DFT results

Compound, Space group, Theory, Result
orthorhombic intermetallic V9Cu, Cmmm, r2SCAN meta-GGA, partial DOS of V 3d states at E_F per eV and V atom 1.22; partial DOS of Cu 3d states at E_F per eV and Cu atom 0.14
orthorhombic ordered CoSb0.5As0.5, Pmma, r2SCAN meta-GGA, partial DOS of Co 3d states at E_F per eV and Co atom 0.65; partial DOS of Sb 5s states at E_F per eV and Sb atom 0.021; partial DOS of Sb 5p states at E_F per eV and Sb atom 0.23; partial DOS of As 4s states at E_F per eV and As atom 0.022; partial DOS of As 4p states at E_F per eV and As atom 0.25
ZrV4W, F-43m, r2SCAN meta-GGA, partial DOS of Zr 4d states at E_F per eV and Zr atom 0.80; partial DOS of V 3d states at E_F per eV and V atom 1.45; partial DOS of W 5d states at E_F per eV and W atom 0.86
orthorhombic intermetallic La2Al2Sn, Cmcm, r2SCAN meta-GGA, partial DOS of La 5d states at E_F per eV and La atom 0.69; partial DOS of La 4f states at E_F per eV and La atom 0.048; partial DOS of Al 3p states at E_F per eV and Al atom 0.24; partial DOS of Sn 5s states at E_F per eV and Sn atom 0.005; partial DOS of Sn 5p states at E_F per eV and Sn atom 0.11
monoclinic K2In3Cl8 (potassium indium chloride), C2/m, r2SCAN+rVV10, partial DOS of In 5s states at E_F per eV and In atom 0.47; partial DOS of In 5p states at E_F per eV and In atom 0.009; partial DOS of Cl 3p states at E_F per eV and Cl atom 0.084
La3Pd4Zn2, C2/m, r2SCAN meta-GGA, partial DOS of La 5d states at E_F per eV and La atom 1.02; partial DOS of La 4f states at E_F per eV and La atom 0.093; partial DOS of Pd 4d states at E_F per eV and Pd atom 0.14; partial DOS of Zn 3d states at E_F per eV and Zn atom 0.007
tetragonal CeRuSi3 (cerium ruthenium silicide), I4mm, r2SCAN meta-GGA, partial DOS of Ce 5d states at E_F per eV and Ce atom 0.24; partial DOS of Ce 4f states at E_F per eV and Ce atom 2.27; partial DOS of Ru 4d states at E_F per eV and Ru atom 0.41; partial DOS of Si 3p states at E_F per eV and Si atom 0.19
Sc2Mg2Cu3, R-3m, r2SCAN meta-GGA, partial DOS of Sc 3d states at E_F per eV and Sc atom 0.84; partial DOS of Cu 3d states at E_F per eV and Cu atom 0.079